Computed values

## Ca2Ag5Zn2 (P4/mmm)
HSE12s results
average DOS within approximately ±0.4 eV of the Fermi level: 0.336 states/eV per atom

## Ba₂In₃Bi₂, (100)-oriented film, about 12 Å thick (on the ordered crystal's own axes), with Pb for the outermost Bi
PBEsol results
nearest-neighbor distance averaged over all atoms: 3.167 Å
vertical distance between the top and bottom atoms: 9.398 Å
distance from a substituted site to the nearest host atom in the film: 3.104 Å

## orthorhombic AgCuF₃ (#62)
SevenNet-l3i5 (machine-learned potential) results
volume: 12.8 Å^3/atom

## orthorhombic Zr₂SeS (#74)
LDA results
theoretical VBM–CBM gap: 0.00 eV

## cubic WRh₃ (#221), (3 1 1) facet, 10.4 Å film
r2SCAN+SOC results
remark: doubtful: it includes the strain energy of another functional's geometry
surface energy γ: 2.86 J/m2

## tetragonal Mg₂ZnGa₉ (#123), Sn_Ga (site 3 of 4), 1 in 18
MACE-MPA-0 (machine-learned potential) results
substitutional energy: 0.23 eV

## BaAu2GaSi (Cmme), Ni substituting for Au (4-fold site), 1 in 12
HSE06 results
average DOS within approximately ±0.4 eV of the Fermi level: 0.421 states/eV per atom

## MnS2 (P63mc)
rev-vdW-DF2 results
a-axis length: 3.296 Å
c-axis lattice parameter: 11.10 Å
mass per unit volume: 3.787 g/cc
nearest-neighbor distance averaged over all atoms: 2.321 Å
mean interlayer spacing ⟨d⟩: 5.550 Å
experimental value: MnS2 (cubic, Pa-3): density = 3.463 g/cm³

## tetragonal CaRu₂BSi₂ (#123)
HSE06 results
average DOS within approximately ±0.4 eV of the Fermi level: 0.240 states/eV per atom

## pyrochlore Lu₂Sn₂O₇, Y_Lu, 1 in 8
r²SCAN results
substitutional energy: -0.32 eV

## tetragonal Ba₂UMnS₅O (#107)
HSE06 results
net magnetization: 0.50 μB/atom

## monoclinic Bi₆SeS₅Te₃ (#8)
r2SCAN+D3(BJ) results
electron band mass: 0.21 m_e

## PbS (P63/mmc), (11-20) surface, 8.1 Å film
LDA results
electron affinity χ: 3.90 eV
experimental value: PbS (Fm-3m): electron affinity = 4.6 eV (300 K)

## TiV3 (Cmcm)
PET-OMAD-S (machine-learned potential) results
heat of formation: 0.05 eV per atom

## tetragonal TaIr₂Cu (#123)
HSE06 results
average DOS within approximately ±0.4 eV of the Fermi level: 0.158 states/eV per atom

## rhombohedral Ti₂GaC (#160)
HSE06 results
remark: doubtful: it includes the strain energy of another functional's geometry
heat of formation: -0.87 eV per atom

## cubic CaYAuGe (#216), Ga_Ge, 1 in 8
HSE06 results
average DOS within approximately ±0.4 eV of the Fermi level: 0.243 states/eV per atom

## rhombohedral Ca₃La₂ (#166), V_Ca× (next to 9 Ca and 3 La), 35-atom cell
LDA results
average DOS within approximately ±0.4 eV of the Fermi level: 1.367 states/eV per atom

## monoclinic In₅GaP₆ (#5)
PBEsol results
volume: 24.4 Å^3/atom

## MgBi2F12 (P-1), sheet, 2 layers
HSE06+D3 results
theoretical minimum vertical band gap: 4.841 eV

## orthorhombic ZrSnS₂Se₂ (#31), 2D form, 2 layers
PBEsol results
ionization potential (IP): 6.22 eV

## HfZr4C5 (I4/mmm), neutral C vacancy (next to 4 Hf and 2 Zr), 50-atom cell
r²SCAN results
average DOS within approximately ±0.4 eV of the Fermi level: 0.135 states/eV per atom

## tetragonal Mg₄RhCu₃ (#123), Mg_Cu× (site 1 of 3), 32-atom cell
PBEsol results
average DOS within approximately ±0.4 eV of the Fermi level: 0.387 states/eV per atom

## tetragonal MnFeCo₂ (#123), Ni_Fe, 12.5% Ni
PBEsol results
average DOS within approximately ±0.4 eV of the Fermi level: 0.796 states/eV per atom
spin polarisation near the Fermi level: 19.82 %
net spin magnetisation per cell: 67.67 μ_B
maximum local spin moment: 2.812 μ_B